Q: What does PBEsol on r2SCAN+rVV10 geometries give for a T-phase (P42/nmc) Hf₀.₅Zr₀.₅O₂ (001) film with 6 layers of metal ions and vacuum on both sides (2 HCl adsorbed on each side of the slab per 26 Å² cell, Hf and Zr on alternating planes, indexed to a 3.6 × 3.6 × 5.2 Å bulk cell) (remark: not checked against measurements)?
A: The surface energy (mean of both faces, relative to the crystal and free HCl at 0 K) is -0.19 J/m2, the energy relative to the bulk monoclinic (P21/c) phase and free HCl at 0 K is 55.1 meV per cation, the energy of the crystal that it was cut from relative to the bulk monoclinic (P21/c) phase is 106.7 meV per cation and the energy change from the bare film (per HCl taken up, negative if favorable) is -1.271 eV.